Simulation summary

* Cu2CdSiTeS3 [#8]: r2SCAN κ_lat along the a axis at 300 K from the phonon Boltzmann equation in r2SCAN 3.83 W m-1 K-1, lattice thermal conductivity along the b axis at 300 K (BTE, r2SCAN) 3.37 W m-1 K-1, lattice thermal conductivity along [001] at 300 K obtained by solving the BTE with r2SCAN force constants 3.38 W m-1 K-1, κ-weighted median phonon MFP (r2SCAN, BTE, 300 K) 147.0 nm, average lattice thermal conductivity κL at 300 K without isotope scattering (Boltzmann transport equation, r2SCAN) 3.47 W m-1 K-1, proportion of heat-carrying phonon scattering due to four-phonon interactions in an r2SCAN BTE calculation at 300 K 14.1 %